- H-free amorphous silicon oxycarbide with 9 at.% C (Si42C10O64 model), reaction Si-C + HCl → Si-Cl + H-C of one molecule with one Si-C bond, at one 1.89 Å bond picked as typical, with the attacked Si bonded to 3 O and 1 C, and the leaving C to 4 Si at angles of 107°, 114° and 117° to the bond, with the molecule beside it, before it reacts: r2SCAN+rVV10 (remark: the glass is a bond-switching model) Si···C separation of the attacked centre and the leaving atom 1.90 Å, distance from the molecule-derived Cl to the attacked Si site 3.00 Å, Cl–H distance (Cl from the molecule, H the transferred atom) 1.32 Å, C(leaving)–H(transferred) distance 3.79 Å